Calculated properties

Q: What does scalar-relativistic LDA give for an isolated pair of neutral Rh and W atoms (lowest electronic state found, head-on collision, by centre-of-mass energy) (remark: not checked against measurements)?
A: The closest-approach distance at 300 eV is 0.943 Å, the closest-approach distance at 1000 eV is 0.719 Å and the closest-approach distance at 3000 eV is 0.530 Å.

Q: What does rev-vdW-DF2 give for Ru(chd)(CO)3 adsorbed on Ru/Si-terminated CsCl-type RuSi(110) precovered with 12.9 Si per nm² (1.7 nm² cell, chd: 1,3-cyclohexadiene)?
A: The longest Ru-C bond length in the adsorbate is 2.24 Å, the longest intra-adsorbate C-C bond length is 1.54 Å and the longest C-O bond length in the adsorbate is 1.16 Å.

Q: What does LC-ωPBE-D3(BJ)/SMD//B3LYP-D4 with no outer waters give for the aqueous-phase ligand exchange [Pd(H2O)4]²⁺ + SO4²⁻ → [Pd(SO4)(H2O)3] + H2O (ligand, in any protonation state: sulfate) (remark: the same calculation in ωB97M-V/SMD missed its lab check; the method's mean absolute error on like measurements is 8.8 log units)?
A: The log K for binding at 25 °C is 15.6.

Task: estimate the r²SCAN result for an O atom (bonded to 1 In and 2 Ga; 2.91 Å from the defect) at interstitial H (charge -1; as a hydroxyl; nearest metals Ga at 2.5 Å, In at 2.6 Å, Ga at 2.6 Å, In at 2.8 Å and Ga at 2.9 Å) in amorphous In-Ga oxide (In:Ga = 1:2) (remark: such values missed their lab check; a learned potential made the glass; metals trap two of the electrons, and in HSE06 such forms are almost never as stable as charge +1; includes a lasting rearrangement of the glass).
Answer: ¹⁷O QCC (C_Q) 4.76 MHz and asymmetry ηQ of the quadrupole coupling tensor 0.68

Q: What does transition-state theory on rev-vdW-DF2//r2SCAN+rVV10 give for the reaction O-AlMe(OiPr)* + H2O + H2O → O-Al(OH)(OiPr)* + CH4 + H2O (co-reactant's ligand exchange; following O-H* + AlMe2(OiPr) → O-AlMe(OiPr)* + CH4; the grafted Al is bonded to one O and one OH of the surface) on α-cristobalite SiO2(101) with 4.9 single silanols per nm² (1.63 nm² cell) (remark: r2SCAN+rVV10 missed its lab check on barriers)?
A: The lg(k/s⁻¹), adsorbed state → TS, at 100 °C is -1.3, the lg(k/s⁻¹), adsorbed state → TS, at 200 °C is 1.5, the lg(k/s⁻¹), adsorbed state → TS, at 300 °C is 3.4 and the lg(k/s⁻¹), adsorbed state → TS, at 400 °C is 4.6.

Q: What does r2SCAN on HSE06 geometries give for Fe on the Si site (FeSi) in sinoite (disilicon dinitride oxide) (charge -2, spin 2, about C1 symmetry, nucleus: O with 1 Si at 1.56 Å and 1 Fe at 1.88 Å, 1.88 Å from the atom with the most spin)?
A: The electric quadrupole interaction constant eQV_zz/h of O-17 is -2.16 MHz and the Voronoi spin population of the atom is 0.110 electrons.

Q: What does r2SCAN-D4/SMD//B3LYP-D4 with no outer waters give for the aqueous conversion of [Zn(C4H4O6)(OH)(H2O)3]⁻ (distorted trigonal bipyramidal, singlet, ligand bound by 1 carboxyl O, protonated at alcohol O ×2) to [Zn(C4H4O6)(OH)(H2O)2]⁻ (trigonal bipyramidal, singlet, ligand bound by 1 alcohol OH and 1 carboxyl O, protonated at alcohol O and coordinated alcohol O) (balanced by liquid water; ligand, in any protonation state: L-tartrate) (remark: not checked against measurements)?
A: The Gibbs energy change under standard-state conditions at 25 °C is -5.7 kJ/mol.

Task: estimate the transition-state theory on rev-vdW-DF2//r2SCAN+rVV10 result for the reaction Mo(C6H6)2 → C12H11Mo* + H* (by C-H scission) on Pt(111) (clean surface) (lateral cell area 1.07 nm², under 10 Pa of gas) (remark: this method missed its lab check on sticking probabilities; crowded by its periodic images; its electronic state is in doubt; the adsorbed molecule has a nearly broken bond).
Answer: activation energy for reaction out of the adsorbed state from the Arrhenius equation at 250 °C 1.23 eV and log10 of the rate constant from the adsorbed state in s⁻¹ at 250 °C 2.1

Q: What does harmonic transition-state theory on rev-vdW-DF2 give for the reaction CH2C(C)N* → CH2CC* + N* on Al-terminated Al3Ta(110) (remark: this method missed its lab check on barriers)?
A: The log10(k1/s⁻¹), forward step, T = 200 °C is -0.6, the log10(k1/s⁻¹), forward step, T = 300 °C is 2.0, the log10(k1/s⁻¹), forward step, T = 400 °C is 3.8 and the common logarithm of the rate constant of the back reaction in s⁻¹ per site, at 300 °C and unit coverages is 5.0.

Q: What does ωB97M-V//ωB97X-D3(BJ) give for the electron-attachment-induced cleavage of vapor-phase CFBr3 into neutral CBr3 and the atomic fluorine anion (remark: not checked against measurements)?
A: The thermodynamic threshold (T = 0 K) is 1.15 eV.

Q: What does transition-state theory on PBEsol with r2SCAN+rVV10's prefactor give for an individual W adatom on the (110) face of tungsten (remark: the same calculation in r2SCAN+rVV10 missed its lab check on barriers)?
A: The hopping rate per path in the easiest direction at 25 °C is 0.00010 s⁻¹, the hopping rate per path in the easiest direction at 100 °C is 0.18 s⁻¹, the hopping rate per path in the easiest direction at 250 °C is 940 s⁻¹ and the hopping rate per path in the easiest direction at 400 °C is 110000 s⁻¹.

Task: estimate the LAK result for Cd3In [Pm-3m] (r2SCAN structure) (remark: the lattice has imaginary phonons at 295 K in one or more functionals).
Answer: G/A (ballistic) across (001) 0.897 ×10¹⁵ S/m², G/A (ballistic) across (110) 0.893 ×10¹⁵ S/m² and G/A (ballistic) across (111) 0.876 ×10¹⁵ S/m²